Formula	Symmetry	Functional	Result
rhombohedral AmO₂F₂	#166	r2SCAN+rVV10	magnitude of the Am spin magnetic moment with spin-orbit coupling 2.43 μB; magnitude of the O spin magnetic moment with spin-orbit coupling 0.16 μB
orthorhombic Pt₅NiMn₂	#55	r2SCAN	magnitude of the Mn spin magnetic moment with spin-orbit coupling 3.95 μB; magnitude of the Ni spin magnetic moment with spin-orbit coupling 0.98 μB; magnitude of the Pt spin magnetic moment with spin-orbit coupling 0.24 μB; net spin magnetisation including spin-orbit coupling 9.93 μB per formula unit
CrHf2S4	C2/m	r2SCAN	magnitude of the Cr spin magnetic moment with spin-orbit coupling 3.43 μB
monoclinic PtPd₅Mn₄	#12	r2SCAN	magnitude of the Mn spin magnetic moment with spin-orbit coupling 4.12 μB
orthorhombic PuCa₂O₄	#55	r2SCAN+U	magnitude of the Pu spin magnetic moment with spin-orbit coupling 3.35 μB
monoclinic HfCoF₆	#12	r2SCAN+U+rVV10	magnitude of the Co spin magnetic moment with spin-orbit coupling 2.63 μB
RbIn2UBr8	P2/m	r2SCAN+rVV10	magnitude of the U spin magnetic moment with spin-orbit coupling 1.86 μB
monoclinic CeTl₂CsCl₆	#14	r2SCAN+U	magnitude of the Ce spin magnetic moment with spin-orbit coupling 0.98 μB; net spin magnetisation including spin-orbit coupling 0.99 μB per formula unit
orthorhombic TaTi₃	#44	r2SCAN	magnitude of the Ti spin magnetic moment with spin-orbit coupling 0.38 μB
monoclinic NpSr₂Cs₃O₆	#12	r2SCAN+U	magnitude of the Np spin magnetic moment with spin-orbit coupling 1.73 μB; net spin magnetisation including spin-orbit coupling 1.88 μB per formula unit
trigonal SnPbKBr₆	#163	r2SCAN+rVV10	magnitude of the Sn spin magnetic moment with spin-orbit coupling 0.25 μB; net spin magnetisation including spin-orbit coupling 0.99 μB per formula unit
monoclinic HfU₂S₆	#12	r2SCAN+rVV10	magnitude of the U spin magnetic moment with spin-orbit coupling 1.76 μB; net spin magnetisation including spin-orbit coupling 3.77 μB per formula unit